Calculated properties

Formula & Space group & Case & Method & Electronic DOS in a window of about ±0.2 eV centered on the Fermi energy [states/eV per atom] \\
\hline
Hf$_3$NbCN$_3$ & Pm-3m, no. 221 & - & OFR2 & 0.332 \\
Ti$_6$AlSb$_2$ & P-62m, no. 189 & using the Ti$_6$SnSb$_2$ cell parameters & r2SCAN-L & 0.507 \\